Computed values

Y4B3 [Cmcm] was studied in r²SCAN, where its volume equals 19.8 Å³/atom.